{"formula": "SiC (silicon carbide)", "sg": "P63mc", "case": "Cl_C at the Si-core 90° Shockley partial in the basal plane, 4H polytype, Burgers vector 1/3⟨1-100⟩, line along ⟨11-20⟩, glide plane (0001), core structure: glide set, with the double-period reconstruction, one defect per 12.3 Å of line", "xc": "r²SCAN", "distance from Cl to its nearest atom (at the core, charge +3) [Å]": 2.30, "Löwdin charge of Cl (at the core, charge +3) [e]": 0.03, "distance of its best site from the core's centre (charge +3) [Å]": 3.1, "excess Voronoi volume of its best site in the clean core (charge +3) [%]": 13.0}